Within rev-vdW-DF2//r²SCAN+rVV10, the reaction [C2F3O2]* + Ru(EtCp)2 → EtCp* + [C2F3O2]Ru(EtCp)* (Ru(EtCp)2 = bis(ethylcyclopentadienyl)ruthenium) at a full inhibitor layer of CF3COOH (bound by CF3COOH → C2O2F3* + ½ H2; 5.6 per nm²), less one molecule per cell, on clean TiN (100) facet (1.78 nm² cell) (remark: not checked against measurements; a lower path may exist; from a constrained structure, not a true saddle) is found to have a transition-state energy (relative to the separated reactants) of 4.99 eV and an activation barrier (from the adsorbed state) of 5.57 eV. the gas-phase reaction B(NEt2)3 + HF → BF(NEt2)2 + HNEt2 was studied in ωB97M-V//PBE0-D3(BJ) (remark: not checked against measurements), where its reaction enthalpy at 298 K equals -70.8 kJ/mol, its Gibbs energy of reaction at 298 K and 1 bar equals -88 kJ/mol, its Gibbs energy of reaction at 500 K and 1 bar equals -103 kJ/mol and its Gibbs energy of reaction at 700 K and 1 bar equals -117 kJ/mol.